{"formula": "TiN(111), with a full layer of O in the places of the next N, and H on one O in three, carrying the product of O-H* + Mo(MeCp)(CO)2(NO) → O-Mo(CO)2(NO)* + MeCpH", "case": "reaction Mo(CO)2(NO)* + H2 → Mo(CO)(NO)(H2)* + CO, 0.93 nm² cell", "xc": "r2SCAN+rVV10", "q_Bader of the reacting Mo atom at the transition state [e]": 1.70, "q_Bader of the reacting C atom at the transition state [e]": 1.18}